PBE predicts that the (11-20) surface of Si3CGe2 (space group P3m1) (5.4 Å film) (remark: doubtful: it includes the strain energy of another functional's geometry) has a surface energy γ of 0.7 J m-2. r2SCAN gives the (110) surface of zinc-blende ScN (space group F-43m) (6.8 Å film) a surface energy γ of 1.7 J m-2. revPBE gives a (001) slab of H$_{4}$Li$_{4}$Rh (space group I4/m) (8.0 Å thick film) (remark: doubtful: it includes the strain energy of another functional's geometry) a surface energy γ of 0.6 J m-2. PBEsol predicts that the (110) surface of PtPdZn2 (space group Pmmm) (6.6 Å film) has a surface energy γ of 1.5 J m-2. PBE predicts that a (11-20) slab of FNSr$_{2}$ (space group R-3m) (7.6 Å thick film) has a surface energy γ of 0.8 J m-2. PET-MAD-S 1.6 (machine-learned potential) gives a (11-20) slab of AlGaP$_{2}$ (space group P3m1) (7.8 Å thick film) a surface energy γ of 0.9 J m-2. LDA gives a (10-10) slab of AgAuSn$_{2}$ (space group P-3m1) (14.9 Å thick film) a surface energy γ of 0.8 J m-2. PET-MAD-S 1.6 (machine-learned potential) gives a (100) slab of MoW (space group Cmmm) (7.9 Å thick film) a surface energy γ of 3.9 J m-2. PET-OMat-S (machine-learned potential) gives a (11-20) slab of Ge$_{2}$HfSn (space group R3m) (13.0 Å thick film) (remark: doubtful: the cells may differ in a second way, such as a distortion that only some of them made, so their differences needn't come from the stated change) a surface energy γ of -0.6 J m-2. SevenNet-0 (machine-learned potential) predicts that a (100) slab of NbTi (space group Cmmm) (9.8 Å thick film) has a surface energy γ of 2.2 J m-2. PBEsol gives a (110) slab of cubic BiNa$_{3}$ (13.4 Å thick film) a surface energy γ of 0.4 J m-2. PBE predicts that a (10-10) slab of NW (space group P6$_{3}$/mmc) (9.8 Å thick film) has a surface energy γ of 1.1 J m-2. PET-OMat-S (machine-learned potential) gives a (001) slab of AuNiSn (space group I4/mmm) (6.3 Å thick film) a surface energy γ of 0.5 J m-2. MACE-MPA-0 (machine-learned potential) predicts that a (001) slab of orthorhombic ClNaO$_{4}$ (10.7 Å thick film) has a surface energy γ of 0.2 J m-2. LDA predicts that a (0001) slab of α-quartz GeO$_{2}$ (space group P3$_{2}$21) (9.4 Å thick film) has a surface energy γ of 1.2 J m-2. PBE gives a (100) slab of O$_{4}$TiZr (space group I-4m2) (9.7 Å thick film) (remark: doubtful: it includes the strain energy of another functional's geometry) a surface energy γ of 0.7 J m-2. PBEsol gives a (100) slab of rutile O$_{2}$V (9.1 Å thick film) a surface energy γ of 0.7 J m-2. PBEsol predicts that a (100) slab of AlCu$_{3}$In$_{2}$O$_{6}$ (space group C2/m) (15.2 Å thick film) has a surface energy γ of 1.2 J m-2. PBEsol gives a (10-10) slab of PtSiV (space group P6$_{3}$/mmc) (3.6 Å thick film) a surface energy γ of 2.1 J m-2. PET-MAD-S 1.6 (machine-learned potential) predicts that a (11-20) slab of Al$_{2}$CTe (space group R3m) (16.3 Å thick film) has a surface energy γ of 0.2 J m-2. PBEsol+D3 predicts that a (110) slab of Ge$_{2}$N$_{2}$O (space group Imm2) (11.8 Å thick film) has a surface energy γ of 1.9 J m-2. PBEsol gives a (100) slab of Cu$_{2}$Sb$_{2}$Sr (space group P4/nmm) (9.0 Å thick film) a surface energy γ of 0.7 J m-2. LDA gives a (10-11) slab of rosiaite-type O$_{6}$Sb$_{2}$Sr (3.5 Å thick film) (remark: doubtful: it includes the strain energy of another functional's geometry) a surface energy γ of 1.1 J m-2. PET-OMat-S (machine-learned potential) predicts that the (11-20) surface of Ge2SiC (space group P3m1) (7.1 Å film) has a surface energy γ of 0.7 J m-2. PBE predicts that a (11-20) slab of Al$_{5}$As$_{4}$P (space group R3m) (6.0 Å thick film) has a surface energy γ of 0.8 J m-2. As measured, the (110) surface of SeZn (F-43m) has a surface energy of 0.6 J/m² ((110) face, fracture energy, fracture experiments). LDA+U gives a (110) slab of zincblende SeZn (4.1 Å thick film) (remark: doubtful: it includes the strain energy of another functional's geometry) a surface energy γ of 0.4 J m-2. PET-OMAD-S (machine-learned potential) gives a (11-20) slab of NaS$_{2}$Y (space group R-3m) (4.0 Å thick film) a surface energy γ of 0.7 J m-2. In experiments on the (110) surface of InP (F-43m), the surface energy is 0.86 J/m² (single crystal, (110) face, indentation bend fracture). LDA gives a (110) slab of zincblende InP (space group F-43m) (16.7 Å thick film) (remark: doubtful: it includes the strain energy of another functional's geometry) a surface energy γ of 0.8 J m-2. BLYP predicts that a (100) slab of GeSiTi (space group Fdd2) (6.1 Å thick film) (remark: doubtful: it includes the strain energy of another functional's geometry) has a surface energy γ of 1.1 J m-2. MACE-MPA-0 (machine-learned potential) predicts that a (10-10) slab of FeMnTe$_{2}$ (space group P-3m1) (14.1 Å thick film) has a surface energy γ of 0.3 J m-2. As measured, Pb (fcc, Fm-3m) has a mean surface energy of 0.56 J/m². WC predicts that a (001) slab of fcc Pb (14.8 Å thick film) (remark: doubtful: it includes the strain energy of another functional's geometry) has a surface energy γ of 0.4 J m-2. PBEsol predicts that a (0001) slab of IrMn$_{3}$ (space group P6$_{3}$/mmc) (4.0 Å thick film) (remark: doubtful) has a surface energy γ of 2.9 J m-2.